DFT results

| Formula | Case | Method | Remark | E_B(Ru 3d5/2) (E_F = 0, calibrated to one experimental line) [eV] | ΔE_B(Ru 3d5/2) relative to the substrate line [eV] |
|---|---|---|---|---|---|
| Ru(0001), with a quarter layer of O in hcp hollows (2×2) | surface Ru atom (bonded to O and 9 Ru, and to Ru of the adsorbate; 1.1 Å below the adsorbate-free surface's top heavy atom; one of 3 alike) beside the adsorbed product of the step Ru(EtCp)2 → Ru(EtCp)* + EtCp*, coverage 0.99 per nm² | RPBE ΔSCF on r²SCAN+rVV10 geometries | its lab check passed, but had no case like this; the product may have lower forms | 280.15 | 0.15 |